First-principles data

DFT-r2SCAN predicts that ZnSc₃N₂ (P6₃/mmc) has a lightness in the CIE L*a*b* color space of 63, an a* value of 15, a CIE 1976 b* coordinate of 2 and a C* (CIELAB color) of 15. DFT-r2SCAN gives Hf₅ZrZn₄ (P4/mmm) an electric field gradient Vzz at Zr of -1.32 ×10²¹ V/m², a (Vxx − Vyy)/Vzz at the Zr site of 0.00, an unsigned quadrupole coupling constant (QCC) of Zr of 5.63 MHz and a highest zero-field quadrupole resonance frequency of the Zr nuclei of 1.69 MHz. r2SCAN+rVV10 gives Tl3Pu2O7 (Cmmm) a calculated Eg^SOC of 0.00 eV. DFT-r2SCAN predicts that Ni12Pt3Al (P4/mmm) has a magnitude of the Pt spin magnetic moment with spin-orbit coupling of 0.34 μB and a total spin magnetic moment with spin-orbit coupling of 9.33 μB per formula unit.